DFT results

formula; space group; method; result
NpHAt₂; R3m, no. 160; r2SCAN+rVV10 shifted to the HSE06 gap; "no(589 nm) 2.50; refractive index nc at 589 nm 2.52"
La₂NCl₂F; Ibam, no. 72; r2SCAN shifted to the HSE06 gap; "index of refraction along a at a wavelength of 589 nm 2.07; b-axis refractive index at 589 nm 2.09; refractive index nc at 589 nm 2.14"
BaVO(H₂PO₄)(PO₄)·H₂O; P2₁/c, no. 14; r2SCAN+U shifted to the HSE06 gap; "b-axis refractive index at 589 nm 1.66; refractive index for 589 nm light polarised at an angle of 4° to the a-axis 1.67; refractive index at 589 nm nearly normal to the ab plane 1.79"
Bi₃NF₆; Pbcm, no. 57; r2SCAN shifted to the HSE06 gap+SOC; "index of refraction along a at a wavelength of 589 nm 2.07; b-axis refractive index at 589 nm 2.18; refractive index nc at 589 nm 2.05"
C12H12N6O2; P21/c; r2SCAN+rVV10 shifted to the HSE06 gap; "index of refraction at 589 nm for light polarized 16° from the c-axis 1.67; b-axis refractive index at 589 nm 1.83; refractive index for 589 nm light polarised at an angle of 40° to the a-axis 2.16"
TiCu₂Fr₂Te₄; C222, no. 21; r2SCAN+rVV10 shifted to the HSE06 gap; "index of refraction along a at a wavelength of 589 nm 3.51; b-axis refractive index at 589 nm 3.14; refractive index nc at 589 nm 3.41"
LiGe3SbTe5; R3m; r2SCAN+rVV10 shifted to the HSE06 gap; "no(589 nm) 5.57; refractive index nc at 589 nm 7.63"
VNa₃K₃Br₈; R3̄m, no. 166; r2SCAN+U+rVV10 shifted to the HSE06 gap; "no(589 nm) 1.68; refractive index nc at 589 nm 1.69"